Calculated properties

the MoRhPt (1 1 0) surface [#107] (3.9 Å film) was studied in HSE, where its electronic density of states near the Fermi level (within about 0.2 eV) equals 0.520 states/eV per atom.
Within r2SCAN-L, NpPd₂Si₂ [#139] (remark: not the ground state) is found to have an electronic density of states near the Fermi level (within about 0.2 eV) of 0.889 states/eV per atom, a spin polarization near the Fermi level of 21.86 % and a maximum site-projected spin moment of 3.630 μB.
Within LDA, the orthorhombic RuB₂ (1 1 0) surface (4.9 Å film) is found to have an electronic density of states near the Fermi level (within about 0.2 eV) of 0.411 states/eV per atom.
Within vdW-DF, the YTaAl (1 0 0) surface [#129] (6.1 Å film) is found to have an electronic density of states near the Fermi level (within about 0.2 eV) of 1.351 states/eV per atom.
Within HSE, the ZrTa₂WC₄ (1 0 0) surface [#119] (8.9 Å film) is found to have an electronic density of states near the Fermi level (within about 0.2 eV) of 0.320 states/eV per atom.
Within vdW-DF-cx, the LaRuFeSi₂ (1 0 0) surface [#119] (8.2 Å film) is found to have an electronic density of states near the Fermi level (within about 0.2 eV) of 0.749 states/eV per atom, a spin polarization near the Fermi level of -9.09 % and a maximum site-projected spin moment of 2.106 μB.
the CoNiCu₃ (11-20) surface [#160] (5.0 Å film) was studied in HSE, where its electronic density of states near the Fermi level (within about 0.2 eV) equals 0.244 states/eV per atom, its spin polarization near the Fermi level equals -24.43 % and its maximum site-projected spin moment equals 2.079 μB.
Within HSE, TiNb₂Mo₆ [#2] is found to have an electronic density of states near the Fermi level (within about 0.2 eV) of 0.507 states/eV per atom.